{"formula": "inverse weberite ZnFeF5·2H2O", "xc": "r2SCAN+U", "r.m.s. amplitude of vibration of zinc parallel to the a axis at 298 K [Å]": 0.089, "RMS atomic displacement (Zn, b axis, 298 K) [Å]": 0.099, "rms displacement of Zn along c at 298 K [Å]": 0.104, "r.m.s. amplitude of vibration of iron parallel to the a axis at 298 K [Å]": 0.073, "RMS atomic displacement (Fe, b axis, 298 K) [Å]": 0.078, "rms displacement of Fe along c at 298 K [Å]": 0.094}
{"formula": "Y2BaSi2O7F2", "sg": "P-1", "xc": "r2SCAN", "r.m.s. amplitude of vibration of barium parallel to the a axis at 298 K [Å]": 0.085, "RMS atomic displacement (Ba, b axis, 298 K) [Å]": 0.077, "rms displacement of Ba along c at 298 K [Å]": 0.084, "r.m.s. amplitude of vibration of yttrium parallel to the a axis at 298 K [Å]": 0.072, "RMS atomic displacement (Y, b axis, 298 K) [Å]": 0.069, "rms displacement of Y along c at 298 K [Å]": 0.064}
{"formula": "K5Te3 (potassium telluride)", "sg": "I4/m", "xc": "r2SCAN+rVV10", "rms displacement of K along c at 298 K [Å]": 0.167, "r.m.s. amplitude of thermal vibration of K transverse to the c-axis at T = 298 K [Å]": 0.158, "rms displacement of Te along c at 298 K [Å]": 0.138, "r.m.s. amplitude of thermal vibration of Te transverse to the c-axis at T = 298 K [Å]": 0.143}
{"formula": "Sr2LiNH2", "sg": "Pnma", "xc": "r2SCAN", "r.m.s. amplitude of vibration of nitrogen parallel to the a axis at 298 K [Å]": 0.105, "RMS atomic displacement (N, b axis, 298 K) [Å]": 0.092, "rms displacement of N along c at 298 K [Å]": 0.114, "r.m.s. amplitude of vibration of hydrogen parallel to the a axis at 298 K [Å]": 0.204, "RMS atomic displacement (H, b axis, 298 K) [Å]": 0.172, "rms displacement of H along c at 298 K [Å]": 0.186}
{"formula": "BaUO6PF", "sg": "P21/c", "xc": "r2SCAN", "r.m.s. amplitude of vibration of fluorine parallel to the a axis at 298 K [Å]": 0.112, "RMS atomic displacement (F, b axis, 298 K) [Å]": 0.094, "rms displacement of F along c at 298 K [Å]": 0.132}
{"formula": "YMnGe (yttrium manganese germanide)", "sg": "Pnma", "xc": "r2SCAN", "r.m.s. amplitude of vibration of yttrium parallel to the a axis at 298 K [Å]": 0.075, "RMS atomic displacement (Y, b axis, 298 K) [Å]": 0.077, "rms displacement of Y along c at 298 K [Å]": 0.076, "r.m.s. amplitude of vibration of manganese parallel to the a axis at 298 K [Å]": 0.087, "RMS atomic displacement (Mn, b axis, 298 K) [Å]": 0.086, "rms displacement of Mn along c at 298 K [Å]": 0.086}
{"formula": "AgCuSe", "sg": "Cmcm", "xc": "r2SCAN", "r.m.s. amplitude of vibration of selenium parallel to the a axis at 298 K [Å]": 0.142, "RMS atomic displacement (Se, b axis, 298 K) [Å]": 0.132, "rms displacement of Se along c at 298 K [Å]": 0.142}
{"formula": "Cu2BeSnTe4 (copper beryllium tin telluride)", "sg": "I-4", "xc": "r2SCAN+rVV10", "rms displacement of Te along c at 298 K [Å]": 0.100, "r.m.s. amplitude of thermal vibration of Te transverse to the c-axis at T = 298 K [Å]": 0.100}
{"formula": "NiTi4S8", "sg": "C2/m", "xc": "r2SCAN", "r.m.s. amplitude of vibration of sulfur parallel to the a axis at 298 K [Å]": 0.081, "RMS atomic displacement (S, b axis, 298 K) [Å]": 0.078, "rms displacement of S along c at 298 K [Å]": 0.079}
{"formula": "Sm3SbO3", "sg": "C2/m", "xc": "r2SCAN", "r.m.s. amplitude of vibration of samarium parallel to the a axis at 298 K [Å]": 0.079, "RMS atomic displacement (Sm, b axis, 298 K) [Å]": 0.072, "rms displacement of Sm along c at 298 K [Å]": 0.081, "r.m.s. amplitude of vibration of antimony parallel to the a axis at 298 K [Å]": 0.084, "RMS atomic displacement (Sb, b axis, 298 K) [Å]": 0.084, "rms displacement of Sb along c at 298 K [Å]": 0.085}
{"formula": "BaSn4P6O24", "sg": "R-3", "xc": "r2SCAN", "rms displacement of Ba along c at 298 K [Å]": 0.062, "r.m.s. amplitude of thermal vibration of Ba transverse to the c-axis at T = 298 K [Å]": 0.137, "rms displacement of Sn along c at 298 K [Å]": 0.060, "r.m.s. amplitude of thermal vibration of Sn transverse to the c-axis at T = 298 K [Å]": 0.067, "rms displacement of P along c at 298 K [Å]": 0.067, "r.m.s. amplitude of thermal vibration of P transverse to the c-axis at T = 298 K [Å]": 0.068}
{"formula": "MgSbAsO6", "sg": "P-31c", "xc": "r2SCAN", "rms displacement of Mg along c at 298 K [Å]": 0.077, "r.m.s. amplitude of thermal vibration of Mg transverse to the c-axis at T = 298 K [Å]": 0.080, "rms displacement of Sb along c at 298 K [Å]": 0.069, "r.m.s. amplitude of thermal vibration of Sb transverse to the c-axis at T = 298 K [Å]": 0.051, "rms displacement of As along c at 298 K [Å]": 0.063, "r.m.s. amplitude of thermal vibration of As transverse to the c-axis at T = 298 K [Å]": 0.052}